{"compound": "rhombohedral intermetallic Au2AgSn4", "space_group": "R-3m, #166", "system": "Ga dopant on a Sn site (GaSn) (4-fold site), 25% Ga doping", "method": "DFT-r2SCAN", "lattice constant a [Å]": 4.423, "c [Å]": 28.14, "mean distance between the dopant and its 4 nearest neighbours [Å]": 2.733, "relative variation of the volume per atom [%]": -5.551}
{"compound": "orthorhombic V2Cr2GaSe8 (vanadium chromium gallium selenide)", "space_group": "Imm2, #44", "method": "DFT-r2SCAN", "lattice constant a [Å]": 7.309, "b lattice parameter [Å]": 7.366, "c [Å]": 10.36, "mass per unit volume [g cm⁻³]": 5.405, "mean nearest-neighbour distance [Å]": 2.440, "shortest interatomic distance [Å]": 2.421}
{"compound": "Ba2Au2Al6Si3", "space_group": "I4mm", "system": "Hg substituting for Al (next to 1 Al and 4 Au), 1 in 12", "method": "DFT-r2SCAN", "lattice constant a [Å]": 4.463, "c [Å]": 27.44, "mean distance between the dopant and its 5 nearest neighbours [Å]": 2.832, "relative variation of the volume per atom [%]": 1.197}
{"compound": "monoclinic Ga3AlSiO8", "space_group": "Cm, #8", "system": "F dopant on an O site (FO) (site 2 of 8), substituted fraction x = 1/16", "method": "DFT-r2SCAN", "lattice constant a [Å]": 12.34, "b lattice parameter [Å]": 2.919, "c [Å]": 9.321, "mean distance between the dopant and its 3 nearest neighbours [Å]": 1.992, "relative variation of the volume per atom [%]": 3.004}